formula & case & theory & remark & log10 r (r in s⁻¹ per free site) from the gas phase at 1 Torr, 25 °C & log10 r (r in s⁻¹ per free site) from the gas phase at 1 Torr, 250 °C & log10 r (r in s⁻¹ per free site) from the gas phase at 1 Torr, 600 °C \\
\hline
H-terminated Si$_{0.5}$Ge$_{0.5}$(100)-(2×1) surface with one H per dimer atom & etch step (*Si)GeF3 + HF(g) → *SiH + GeF4(g) (HF breaking the last Ge-Si back bond; once the site has reacted with 2 HF), initial bond lengths at one Ge site: Ge–F 1.72, 1.74, 1.74 Å, Ge–Si 2.39 Å, cell area 1.22 nm² & transition-state theory on RPBE//r2SCAN+rVV10 & r2SCAN+rVV10 missed its lab check on barriers; a lower path may exist; one random arrangement of the alloy & -29.1 & -15.5 & -8.2 \\